{"compound": "TaN (tantalum nitride)", "space_group": "P-62m, no. 189", "system": "interstitial Mn (Mn_i) diffusion", "method": "RPBE on r2SCAN geometries", "remark": "not checked against measurements; a lower path may be missing", "migration barrier (along [001]) [eV]": 1.36, "upper bound on the migration barrier (in all three dimensions) [eV]": 1.70}
{"compound": "gas-phase conversion of RuCl2(CO)3 to Ru(NH2NH)Cl(CO)3 via protonolysis by N2H4 with release of HCl", "method": "ωB97M-V//ωB97X-D3(BJ)", "remark": "this method missed its lab check on transition metals' reaction enthalpies", "reaction enthalpy at 298 K [kJ/mol]": -45.5, "Gibbs energy of reaction at 100 °C and 1 bar [kJ/mol]": -31.7, "Gibbs energy of reaction at 200 °C and 1 bar [kJ/mol]": -28.4, "Gibbs energy of reaction at 300 °C and 1 bar [kJ/mol]": -25.2, "Gibbs energy of reaction at 400 °C and 1 bar [kJ/mol]": -22.2}
{"compound": "zinc-blende GaAs", "system": "Be-vacancy pair (Be_Ga–Vac_As), total magnetic moment 1 μB for q = -1 and 0 μB for q = -2", "method": "HSE06 hybrid DFT", "remark": "one charge is never the lowest (negative U); the pair isn't bound at some charges; one vibration describes it poorly; such values missed their lab check", "Huang Rhys factor (charge -1, from the geometry of charge -2)": 44, "effective phonon energy (charge -1, along the -1/-2 configuration coordinate) [meV]": 8, "Huang Rhys factor (charge -2, from the geometry of charge -1)": 36, "effective phonon energy (charge -2, along the -1/-2 configuration coordinate) [meV]": 13, "emission width at 0 K (hole capture at charge -2) [eV]": 0.12}
{"compound": "an intermediate of the gas-phase ligand exchange HfH2(CH3O)2 + BH3 → HfH3(CH3O) + BH2OCH3", "system": "singlet, with both the old and the new bonds", "method": "ωB97M-V//ωB97X-D3(BJ)", "remark": "not checked against measurements", "enthalpy at 298 K relative to the separated reactants [kJ/mol]": -116.2}
{"compound": "a-SiO2 (4.1 OH/nm²)", "system": "band of the antisymmetric deformation of CH3 bonded to N (3 modes per cell) at the reacting site before the step O-H* + (O)2Hf(C5H5)(NMe2)* → (O)3Hf(C5H5)* + HNMe2 (earlier: HfCp(NMe2)3 binds at O-H and loses NMe2 as HNMe2, then the grafted group loses NMe2 as HNMe2 to another O-H), cell covering 1.5 square nanometres", "method": "rev-vdW-DF2", "remark": "such values missed their lab check in r2SCAN+rVV10; one small patch, and a learned potential made the glass", "harmonic wavenumber (intensity-weighted mean) [cm-1]": 1443}
{"compound": "Ir(111) (clean surface)", "system": "Cl atom (bonded to Si) of intact adsorbed SiMe2Cl2, adsorption density 0.98 nm⁻²", "method": "PBEsol ΔSCF on r2SCAN+rVV10 geometries", "remark": "its lab check passed, but had no case like this; at best metastable, as a reacted form is lower; the hole is probably overscreened in this small cell; a charge-transfer final state, so the main line may lie higher", "core-level Cl 2p3/2 binding energy (from the Fermi level, calibrated to one measured line) [eV]": 199.73}
{"compound": "monoclinic ZrO2", "system": "La-Ta pair (La_Zr–Ta_Zr), charge -1, spin 1/2, about C1 symmetry, nucleus: O with 3 Zr at 2.09 to 2.36 Å, 1 Ta at 2.23 Å and 1 O at 2.39 Å, 2.23 Å from the atom with the most spin", "method": "PBEsol on HSE06 geometries", "isotropic ¹⁷O hyperfine coupling a [MHz]": 0.78, "axial ¹⁷O hyperfine coupling b (A∥ = a + 2b) [MHz]": -2.97, "net spin on the atom (in its Voronoi cell) [electrons]": 0.034}
{"compound": "monoclinic HfO2", "space_group": "P21/c", "system": "Mg on Hf's site next to a vacancy of O, on the O site with 3 Hf neighbours at a mean 2.08 Å, net spin 1 μB at charge +1 and 0 μB at charge 0", "method": "HSE06 hybrid DFT", "remark": "one charge is never the lowest (negative U); from an extrapolated curve; such values missed their lab check", "relaxation energy (charge +1, from the geometry of charge 0) [eV]": 1.17, "Huang Rhys factor (charge +1, from the geometry of charge 0)": 35}
{"compound": "HfZrO4 (hafnium zirconium oxide)", "space_group": "Pc, no. 7", "system": "Mg-Si pair (Mg_Hf–Si_Hf), ordered alloy, lowest-energy configuration for each charge state", "method": "HSE06 hybrid DFT", "remark": "not checked against measurements", "change in formation energy at a hydrostatic volume change of -1.5% (charge -2, Fermi level at the valence band top) [meV]": 142, "change in formation energy at a hydrostatic volume change of +1.5% (charge -2, Fermi level at the valence band top) [meV]": -147, "change in formation energy at -2% biaxial strain in the (001) plane (charge -2, Fermi level at the valence band top) [meV]": 202, "change in formation energy at +2% biaxial strain in the (001) plane (charge -2, Fermi level at the valence band top) [meV]": -363, "change in formation energy at -1% strain under uniaxial stress along [100] (charge -2, Fermi level at the valence band top) [meV]": 22, "change in formation energy at +1% strain under uniaxial stress along [100] (charge -2, Fermi level at the valence band top) [meV]": -43}
{"compound": "a-InGaZnO4 (6.9 OH/nm²)", "system": "band of the bend of OH bonded to Ga and In (one mode per cell) at the reacting site after the step O-H* + O-SiH2(NHtBu)* → (O)2SiH2* + tBuNH2 (earlier: SiH2(NHtBu)2 binds at O-H and loses NHtBu as tBuNH2), cell covering 1.2 square nanometres", "method": "DFT (PBEsol)", "remark": "such values missed their lab check in r2SCAN+rVV10; one small patch, and a learned potential made the glass; the product may have lower forms", "harmonic wavenumber [cm-1]": 924}
{"compound": "h-BN (monolayer, free-standing), defect: CH2_N", "method": "r2SCAN+rVV10", "remark": "the same atoms are lower as another defect; not checked against measurements", "formation energy when neutral (from graphite, H2 gas and N2 gas) [eV]": 4.90}
{"compound": "amorphous In-Ga-Zn oxide (In:Ga:Zn = 3:1:1)", "system": "O atom (bonded to 1 In and 2 Ga at 1.84 to 2.13 Å), defect-free, quenched sample 6", "method": "LAK on r2SCAN geometries", "remark": "such values missed their lab check; a learned potential made the glass", "quadrupole coupling C_Q of ¹⁷O [MHz]": 5.17}
{"compound": "aqueous-phase Si–H bond breaking induced by F⁻ in the Si(SiH3)3–H cluster representing Si", "system": "no additional explicit waters, 1 M etchant, associative pathway", "method": "DLPNO-CCSD(T)/CBS//B3LYP-D4 plus ωB97M-V/SMD solvation", "remark": "this method missed its lab check; rough, as its top isn't a saddle; with so few waters the barrier may be far off", "Gibbs energy barrier at 25 °C (largest rise from the reactants or any minimum reached first) [kJ/mol]": 92.5, "log10 of the Eyring rate per bond in s⁻¹ (25 °C, 1 mol/L of etchant)": -3.4}
{"compound": "clean TiN(100) surface", "system": "C atom (in C9H17N2Zr; bonded to 3 H and N; one of 4 alike) of the adsorbed product of the step ZrCp(NMe2)3 → Zr(C5H5)(NMe2)2* + NMe2*, adsorption density 0.86 nm⁻²", "method": "PBEsol ΔSCF on r2SCAN+rVV10 geometries", "remark": "its lab check passed, but had no case like this; the program warned about the relaxation's electronic state; the product may have lower forms; the hole is probably overscreened in this small cell", "core-level C 1s binding energy (from the Fermi level, calibrated to one measured line) [eV]": 286.27}
{"compound": "gas-phase conversion of MoOCl4 to MoO(CH3CH2O)Cl3 via protonolysis by CH3CH2OH with release of HCl", "method": "PBE0-D3(BJ)//ωB97X-D3(BJ)", "remark": "the same calculation in ωB97M-V missed its lab check on activation energies", "activation enthalpy at 298 K (from separated reactants, singlet path) [kJ/mol]": -5.4}
{"compound": "the transition state of the gas-phase protolysis MoO2(acac)2 + (CH3)3CNH2 → MoO2((CH3)3CNH)(acac) + Hacac", "system": "singlet path; Hacac: acetylacetone (enol), acac: acetylacetonate", "method": "ωB97X-D3(BJ)", "Mo-O distance (breaking bond) [Å]": 2.30, "Mo-O Mayer bond order (breaking bond)": 0.29, "H-N distance (breaking bond) [Å]": 1.61, "H-N Mayer bond order (breaking bond)": 0.18, "Mo-N distance (forming bond) [Å]": 2.04, "Mo-N Mayer bond order (forming bond)": 0.82}
{"compound": "clean adatom-covered Si(111)-(2×2) surface", "system": "reaction GeH3SiH3(g) → GeH2SiH3* + H* (dissociative adsorption; GeH2SiH3 goes to the Si adatom and H to the Si rest atom) at an adatom and the nearest rest atom (bare Si and bare Si), cell cross-section 1.54 nm² parallel to the surface", "method": "r2SCAN+rVV10", "remark": "this method missed its lab check on barriers", "activation barrier (from the adsorbed state) [eV]": 0.33, "transition-state energy (relative to the separated reactants) [eV]": -0.02, "reverse barrier [eV]": 2.11, "overall barrier (largest rise from any state to a later one) [eV]": 0.33}
{"compound": "amorphous In-Ga-Zn oxide (In:Ga:Zn = 1:3:2)", "system": "In atom (bonded to 5 O; 2.54 Å from the defect) at interstitial H (charge +1; as a hydroxyl; nearest metals Ga at 2.4 Å, In at 2.5 Å, In at 2.5 Å, Zn at 2.7 Å and Ga at 2.9 Å)", "method": "r2SCAN meta-GGA", "remark": "not checked against measurements; a learned potential made the glass; without the cell's charged background, about 0.2 eV higher per unit of positive charge; with the core hole its sign may differ", "initial-state In 1s binding-energy shift (relative to its element's mean in the defect-free film) [eV]": 0.58, "initial-state In 1s binding-energy shift (relative to the same atom without the defect) [eV]": 0.36}
{"compound": "amorphous In-Ga oxide (In:Ga = 2:1)", "system": "O vacancy (charge +1)", "method": "r2SCAN meta-GGA", "remark": "not checked against measurements; a learned potential made the glass; such forms are almost never the stable ones; most sites may ionize in a larger cell; some sites aren't minima in HSE06; some sites ionize in HSE06", "standard deviation of the whole ESR pattern from In, Ga and H hyperfine splittings (mean over 17 sites) [mT]": 200.2, "standard deviation of the whole ESR pattern from In, Ga and H hyperfine splittings (lowest of 17 sites) [mT]": 66.2, "standard deviation of the whole ESR pattern from In, Ga and H hyperfine splittings (highest of 17 sites) [mT]": 429.1, "scatter (1σ) of the standard deviation of the whole ESR pattern from In, Ga and H hyperfine splittings (over 17 sites) [mT]": 105.7}
{"compound": "AlN (aluminum nitride)", "space_group": "P63mc, no. 186", "system": "cleavage fracture on a (10-10) plane decorated with C_Al substitutional defects, wurtzite-type, 1 C per 4 planar primitive cells (1.62 at./nm²), electrically neutral cell, fracture through the 1.79 Å gap between atomic planes, Al and N in the outermost layer of each face", "method": "r2SCAN meta-GGA", "largest atomic magnetic moment (at a rigid opening of 2.2 Å) [μB]": 0.38, "largest atomic magnetic moment (rigidly separated, far apart) [μB]": 0.34}
{"compound": "gas-phase reaction Cr(PF3)4 → Cr(PF3)3 + PF3", "method": "a collision-limit estimate on CCSD(T)//PBE0-D3(BJ)", "remark": "not checked against measurements; a ground state's spin is unsure", "log10 of an upper bound on the high-pressure rate constant in s⁻¹ (200 °C)": 2.4}
{"compound": "hexagonal La2O3", "space_group": "P-3m1, no. 164", "system": "Bi dopant on a La site (Bi_La), spin-polarized, total moment 0 μB at charge state 0 and 1 μB at charge state -1, not the lowest-energy structure but a metastable one at charge state 0", "method": "HISS", "remark": "one charge is never the lowest (negative U); from an extrapolated curve; such barriers missed their lab check, and real ones can be far lower", "classical capture barrier from the configuration-coordinate curves (electron capture at charge 0) [eV]": 0.03, "Marcus capture barrier (electron capture at charge 0) [eV]": 0.02}
{"compound": "aqueous cleavage of the Si-P bond of Si(OH)3-PH2 (a cluster model of phosphorus-doped silicon) by F⁻", "system": "microsolvated by 3 extra waters, 1 mol/L etchant, associative route", "method": "ωB97M-V/C-PCM//B3LYP-D4", "remark": "this method missed its lab check", "Gibbs energy of the product complex relative to the separated reactants (25 °C) [kJ/mol]": -58.1}
{"compound": "pre-reaction complex of the gas-phase protolysis Pt(CH3)F(CO)2 + HF → PtF2(CO)2 + CH4", "system": "singlet spin state", "method": "ωB97X-D3(BJ)", "H-C distance (bond that the reaction forms) [Å]": 4.12, "H-C Mayer bond order (bond that the reaction forms)": 0.00}